DFT results

Ir<sub>2</sub>PtNiAl<sub>4</sub>(110) surface (P4mm, #99), 10.4 Å film by DFT-LDA → density of states within about 0.2 eV of the Fermi level 0.485 states/eV per atom
La2SeSTe4 (Amm2), sheet, 2 layers by optB88-vdW → density of states within about 0.2 eV of the Fermi level 0.179 states/eV per atom
Sc3CoZn2 (P4/mmm), (110) surface, 4.5 Å film by hybrid DFT (HSE06) → density of states within about 0.2 eV of the Fermi level 0.515 states/eV per atom, spin polarisation near the Fermi level -34.32 %, largest spin moment on one atom 1.637 μB
Pt<sub>8</sub>Pd, (110)-oriented film, about 12 Å thick ({100} on the underlying cubic axes), with Ir for the outermost Pt by DFT (r2SCAN) → density of states within about 0.2 eV of the Fermi level 1.392 states/eV per atom
BaMg<sub>2</sub>AgSi(100) surface (I4mm, #107), 4.5 Å film by r2SCAN+SOC → density of states within about 0.2 eV of the Fermi level 0.471 states/eV per atom
Ir<sub>5</sub>Pt (P4/mmm, #123) by WC → density of states within about 0.2 eV of the Fermi level 1.022 states/eV per atom
Y<sub>4</sub>NbN<sub>5</sub>(100) surface (I4, #79), 11.2 Å film by r2SCAN+SOC → density of states within about 0.2 eV of the Fermi level 0.270 states/eV per atom
RhAl<sub>8</sub>(101) surface (I4/mmm, #139), 10.7 Å film by HSEsol → density of states within about 0.2 eV of the Fermi level 0.336 states/eV per atom